Calculated properties

Q: What does r²SCAN+SOC give for the (100) surface of RhCu2In (I-4m2) (5.8 Å film)?
A: The density of states N(E) averaged over approximately EF ± 0.2 eV is 0.351 states/eV per atom.